rhombohedral Ca7Si16O39 in R-3 by r2SCAN meta-GGA (remark: without LO-TO splitting) → highest Γ-point phonon frequency 1241 cm⁻¹